Computed values

Si0.5Ge0.5(100), with OH on each dimer's Si and H on its Ge, on alternate sides of the row, C atom (in C11H24N3Zr; bonded to H, 2 C and Zr; one of 5 alike) of reacted ZrCp(NMe2)3 (turned into C11H24N3Zr (with H from the slab, on O)), coverage 0.82 per nm²
functional: HSE06 ΔSCF on r2SCAN+rVV10 geometries
remark: its lab check passed, but had no case like this; one random arrangement of the alloy; other products may be lower
core-level C 1s binding energy (from the vacuum level of the adsorbate-free surface, calibrated to one measured line): 289.41 eV